Calculated properties

## polar orthorhombic (Pca21) ZrO2 with Ti on 12.5% of the cation sites, (001) film at -2% biaxial strain, one quasi-random Zr28Ti4O64 cell, uniform polarization reversal with the polar and spacer layers swapping roles
PBEsol results
remark: not checked against measurements
energy barrier to polarisation reversal, ΔEb: 46.7 meV per formula unit
energy of the switched state referenced to the as-built state, dopants staying on the same sites: 0.4 meV per formula unit
c-axis spontaneous polarization, half the polarization change on switching: 63.0 μC cm⁻²

## polar orthorhombic (Pca21) HfO2 with La on 6.25% of the cation sites and Ta on 6.25% of the cation sites, (001) film at -2% biaxial strain, one quasi-random Hf28La2Ta2O64 cell, uniform polarization reversal through the tetragonal structure
r²SCAN+rVV10 results
remark: not checked against measurements
energy barrier to polarisation reversal, ΔEb: 66.3 meV per formula unit
energy of the switched state referenced to the as-built state, dopants staying on the same sites: -6.9 meV per formula unit
c-axis spontaneous polarization, half the polarization change on switching: 57.6 μC cm⁻²

## polar orthorhombic (Pca21) HfO2 with Lu on 6.25% of the cation sites and compensating vacancies on 1.56% of the O sites, (111) film at 0% biaxial strain, one quasi-random Hf30Lu2O63 cell, uniform polarization reversal with the polar and spacer layers swapping roles
LDA results
remark: not checked against measurements
energy barrier to polarisation reversal, ΔEb: 61.0 meV per formula unit
energy of the switched state referenced to the as-built state, dopants staying on the same sites: 15.1 meV per formula unit
c-axis spontaneous polarization, half the polarization change on switching: 52.2 μC cm⁻²

## noncentrosymmetric orthorhombic Pca2₁ polymorph of ZrO2, (011) film, εxx = εyy = +1%, lowest unconstrained switching pathway found, 32 f.u. switched
r²SCAN+rVV10 results
remark: not checked against measurements; the saddle is unconfirmed
energy barrier to polarisation reversal, ΔEb: 13.4 meV per formula unit

## wurtzite ZnO with Ca on 41.7% of the cation sites, stress-free, one quasi-random Zn28Ca20O48 cell, lowest unconstrained path found for polarization reversal in 48 formula units
r²SCAN+rVV10 results
remark: not checked against measurements
energy barrier to polarisation reversal, ΔEb: 15.9 meV per formula unit

## wurtzite AlN with B on 8.33% of the cation sites and Gd on 8.33% of the cation sites, stress-free, one quasi-random Al40B4Gd4N48 cell, lowest unconstrained path found for polarization reversal in 48 formula units
r²SCAN+rVV10 results
remark: not checked against measurements
energy barrier to polarisation reversal, ΔEb: 75.7 meV per formula unit

## Al0.75Sc0.25N (wurtzite), Mg content 4.17% and Si content 4.17% of cation sites, zero stress, one Al32Sc12Si2Mg2N48 SQS supercell, best unconstrained minimum-energy path found for switching 48 f.u.
PBEsol results
remark: not checked against measurements
energy barrier to polarisation reversal, ΔEb: 71.7 meV per formula unit

## AlN (wurtzite), O content 6.25% of anion sites, compensating cation vacancies 2.08% of cation sites, (0001) film at +1% biaxial strain, Al47N45O3 cell, uniform polarization reversal through the layered hexagonal structure
PBEsol results
remark: not checked against measurements
energy barrier to polarisation reversal, ΔEb: 294.4 meV per formula unit
energy of the switched state referenced to the as-built state, dopants staying on the same sites: 0.0 meV per formula unit

## w-Al0.75Sc0.25N:(Si,C) with Si substituting 4.17% of cations and C substituting 4.17% of anions, zero stress, single Al34Sc12Si2C2N46 SQS, homogeneous polarization switching via the nonpolar h-BN-like phase
LDA results
remark: not checked against measurements
energy barrier to polarisation reversal, ΔEb: 108.6 meV per formula unit
energy of the switched state referenced to the as-built state, dopants staying on the same sites: 39.5 meV per formula unit
c-axis spontaneous polarization, half the polarization change on switching: 117.9 μC cm⁻²

## La- and P-codoped o-Hf0.5Zr0.5O2 (Pca2₁), La at 6.25% and P at 6.25% of the cation sublattice, at zero stress, one Hf14Zr14La2P2O64 SQS realization, spatially uniform switching, roles of polar and spacer layers exchanged
r2SCAN results
remark: not checked against measurements; the polar phase is strongly distorted; a more distorted form of the stress-free polar phase is lower
energy barrier to polarisation reversal, ΔEb: 35.6 meV per formula unit
energy of the switched state referenced to the as-built state, dopants staying on the same sites: 11.6 meV per formula unit
c-axis spontaneous polarization, half the polarization change on switching: 40.4 μC cm⁻²

## Sr- and W-codoped o-Hf0.5Zr0.5O2 (Pca2₁), Sr at 3.12% and W at 3.12% of the cation sublattice, zero stress, one Hf15Zr15SrWO64 SQS supercell, best unconstrained minimum-energy path found for switching 32 f.u.
r2SCAN results
remark: not checked against measurements; its saddle is one of uniform reversal
energy barrier to polarisation reversal, ΔEb: 32.1 meV per formula unit

## Zn- and W-codoped o-Hf0.5Zr0.5O2 (Pca2₁), Zn at 3.12% and W at 3.12% of the cation sublattice, no applied stress, one quasirandom Hf15Zr15ZnWO64 supercell, single-domain homogeneous reversal, Pbcm-mediated, O crossing from one side of the cation planes to the other
LDA results
remark: not checked against measurements
energy barrier to polarisation reversal, ΔEb: 143.6 meV per formula unit
energy of the switched state referenced to the as-built state, dopants staying on the same sites: 0.0 meV per formula unit
c-axis spontaneous polarization, half the polarization change on switching: 67.9 μC cm⁻²

## lutetium-doped Hf0.5Zr0.5O2 in the polar Pca2_1 phase, Lu on 6.25% of cation sites with compensating V_O on 1.56% of O sites, film orientation (111), biaxial strain -2%, one Hf15Zr15Lu2O63 SQS, switching path: uniform, via Pbcm, oxygen through the cation planes
r²SCAN+rVV10 results
remark: not checked against measurements
energy barrier to polarisation reversal, ΔEb: 138.2 meV per formula unit
energy of the switched state referenced to the as-built state, dopants staying on the same sites: 9.3 meV per formula unit
c-axis spontaneous polarization, half the polarization change on switching: 65.5 μC cm⁻²
out-of-plane Ps: 39.0 μC cm⁻²

## Y- and W-codoped o-ZrO2 (Pca2₁), Y at 6.25% and W at 3.12% of the cation sublattice, zero stress, one Zr29Y2WO64 SQS supercell, best unconstrained minimum-energy path found for switching 32 f.u.
r2SCAN results
remark: not checked against measurements
energy barrier to polarisation reversal, ΔEb: 20.4 meV per formula unit

## Mg- and Ta-codoped o-Hf0.5Zr0.5O2 (Pca2₁), Mg at 6.25% and Ta at 12.5% of the cation sublattice, no applied stress, one quasirandom Hf13Zr13Ta4Mg2O64 supercell, single-domain homogeneous reversal, Pbcm-mediated, O crossing from one side of the cation planes to the other
PBEsol results
remark: not checked against measurements
energy barrier to polarisation reversal, ΔEb: 155.2 meV per formula unit
energy of the switched state referenced to the as-built state, dopants staying on the same sites: 3.7 meV per formula unit
c-axis spontaneous polarization, half the polarization change on switching: 69.2 μC cm⁻²

## wurtzite AlN with Si on 2.08% of the cation sites and C on 2.08% of the anion sites, stress-free, one quasi-random Al47SiCN47 cell, uniform polarization reversal through the layered hexagonal structure
LDA results
remark: not checked against measurements
energy barrier to polarisation reversal, ΔEb: 202.4 meV per formula unit
energy of the switched state referenced to the as-built state, dopants staying on the same sites: 0.0 meV per formula unit
c-axis spontaneous polarization, half the polarization change on switching: 136.9 μC cm⁻²